{"formula": "Sc2CrInC", "sg": "P4/mmm", "xc": "DFT (r2SCAN)", "formation energy from the elements [eV per atom]": -0.53}
{"formula": "Ir₂MgSi", "sg": "Cmcm, No. 63", "xc": "DFT (r2SCAN)", "lightness (L*)": 73, "CIELAB a*": -2, "CIELAB b* (+ yellow, − blue)": -3, "C*_ab": 4}
{"formula": "Pt₂Pd₄La₂P", "sg": "I4/mmm, No. 139", "xc": "DFT (r2SCAN)", "resistivity–mean free path product along the worst axis [×10⁻¹⁶ Ω m²]": 43.2}
{"formula": "PaFr₂Br₆", "sg": "Fm3̄m, No. 225", "xc": "r2SCAN+rVV10", "energy above the convex hull [meV atom⁻¹]": 0.0, "volumetric mass density [g cm⁻³]": 5.57, "formation energy E_f calculated with spin–orbit coupling (SOC) [eV per atom]": -1.939}